Calculated properties

## Rh6CoNiAl8 (I4/mmm)
LDA (VWN) results
density of states within about 0.4 eV of the Fermi energy: 0.382 states/eV per atom

## Ti4ZnInO2 (P-6m2), manganese replacing titanium (site 1 of 2), 1 in every 16 substituted
GGA-PBEsol results
density of states within about 0.4 eV of the Fermi energy: 0.640 states/eV per atom
spin polarization near E_F: -1.08 %
total spin moment m_s of the cell: 3.481 Bohr magnetons
highest spin magnetic moment among all atomic sites: 3.312 Bohr magnetons